Simulation summary

clean Si(001)-2×1, band of the Si-Si stretch of Si bonded to three Cl and Si (mixed with the symmetric Si-Cl stretch of Cl bonded to Si; one mode per cell) at the reacting site after the step SiHCl3(g) → SiCl3* + H* (at the two atoms of one dimer (bare Si and bare Si)), 2.4 nm² cell by rev-vdW-DF2 (remark: not checked against measurements; the product may have lower forms) -> infrared intensity (per cell, field normal to the surface) 6.2 km/mol
amorphous SiO2 with 4.1 OH per nm², band of the twist of CH2 bonded to C and Si (mixed with the rock of CH3 bonded to C; the lower in wavenumber of 2 such; one mode per cell) at the reacting site after the step O-H* + Si(nPr)(OMe)3 → O-Si(nPr)(OMe)2* + MeOH, 1.5 nm² cell by DFT (PBEsol) (remark: not checked against measurements; one small patch, and a learned potential made the glass; the product may have lower forms) -> infrared intensity (per cell, field normal to the surface) 1.9 km/mol